Simulation summary

According to ωB97M-V/SMD//B3LYP-D4 with no outer waters, [Zn(C7H3NO4)(H2O)4] in aqueous solution (octahedral, singlet, ligand bound by 1 carboxyl O and 1 ring N; ligand, in any protonation state: dipicolinate) has a Wiberg bond index between Zn and the carboxyl O of the ligand of 0.13, a Wiberg bond order of the Zn–N(ring) bond of 0.13, a smallest WBI between Zn and a coordinated water molecule of 0.09 and a WBI_max(Zn–OH₂) of 0.11.